[r²SCAN+rVV10] Bi1 Gd1 I2 O2 [P4mm]: calculated layer band gap = 2.24 eV, calculated layer least direct gap = 2.77 eV, calculated layer band gap with spin-orbit coupling = 1.72 eV
[HSE] Mn1 S4 Sn1 [P2/m]: calculated layer band gap = 1.40 eV
[r²SCAN+rVV10] Y3C [Immm]: calculated layer band gap = 0.00 eV
[r²SCAN+rVV10] SrCaRhZn [R3m]: calculated layer band gap = 0.00 eV
[r²SCAN+rVV10] Sb1 Se2 Ti2 [R-3m]: calculated layer band gap = 0.00 eV
[r²SCAN+rVV10] PaOSeCl [R3m]: calculated layer band gap = 1.48 eV, calculated layer least direct gap = 1.68 eV, calculated layer band gap with spin-orbit coupling = 1.15 eV
[r²SCAN+rVV10] InBi (indium bismuthide) [P4/nmm]: calculated layer band gap = 0.00 eV
[HSE] C14H12CdN6O2S2 [P21/c]: calculated layer band gap = 3.83 eV
[HSE] InOCl (indium oxychloride) [Pmmn]: calculated layer band gap = 4.30 eV
[HSE] Br7 Nb3 Po1 [P3m1]: calculated layer band gap = 1.53 eV